HSE06 hybrid DFT gives a neutral Al vacancy in Mg3PdGa2Al3 (P31m) (27-atom cell, from the pure elements) (remark: doubtful: it includes the strain energy of another functional's geometry) an E_f of 1.53 eV.
DFT-LDA predicts that a neutral K interstitial in CsKO (C2/m) (36-atom cell, from the pure elements) (remark: doubtful: it includes the strain energy of another functional's geometry) has an E_f of 0.14 eV.
HSE06 hybrid DFT predicts that a neutral cobalt-site vacancy (V(Co)) in tetragonal Al3Ni3PtCo (P4mm) (32 atoms per supercell, pure elements as reference) (remark: doubtful: it includes the strain energy of another functional's geometry) has an E_f of 1.07 eV.
r2SCAN meta-GGA gives a neutral gallium-on-indium antisite (Ga(In)) (site 1 of 2) in tetragonal GaIn2AsSb2 (P-4m2) (24 atoms per supercell, pure elements as reference) an E_f of 0.06 eV.
r2SCAN meta-GGA gives a neutral titanium-site vacancy (V(Ti)) in orthorhombic Al3NbTi2 (Cmmm) (36 atoms per supercell, pure elements as reference) an E_f of 2.35 eV.
MACE-MPA-0 (machine-learned potential) gives a neutral Mg-on-Rh antisite in Mg2RhIn3 (Pmma) (24-atom cell, from the pure elements) an E_f of 1.79 eV.
TM gives a neutral O interstitial in Zr7TaC4N4 (Pm) (32-atom cell, from the pure elements) (remark: doubtful: it includes the strain energy of another functional's geometry) an E_f of -0.36 eV.
PET-MAD-S 1.6 (machine-learned potential) gives a neutral aluminum-on-indium antisite (Al(In)) in orthorhombic ordered In0.25Al0.75As0.25Sb0.75 (Amm2) (32 atoms per supercell, pure elements as reference) an E_f of -0.15 eV.